First-principles data

Task: estimate the harmonic transition-state theory on rev-vdW-DF2 result for the dissociation of adsorbed CHCCH into adsorbed CHCC and H on Mo(111) (remark: this method missed its lab check on barriers).
Answer: log10 of the forward rate constant in s⁻¹ (200 °C) 7.8, log10 of the forward rate constant in s⁻¹ (300 °C) 8.8, log10 of the forward rate constant in s⁻¹ (400 °C) 9.5 and log10 of the backward rate constant in s⁻¹ (300 °C, per site at unit coverages) 5.0

Task: estimate the harmonic transition-state theory on rev-vdW-DF2 result for the adsorbate reaction BCl* + H* ⟶ HCl* + B* on the (0001) surface of ruthenium (remark: this method missed its lab check on barriers; only an estimate, as no saddle converged).
Answer: log10 of the forward rate constant in s⁻¹ (200 °C, per site at unit coverages) -7.3, log10 of the forward rate constant in s⁻¹ (300 °C, per site at unit coverages) -3.6, log10 of the forward rate constant in s⁻¹ (400 °C, per site at unit coverages) -1.0 and log10 of the backward rate constant in s⁻¹ (300 °C, per site at unit coverages) 10.1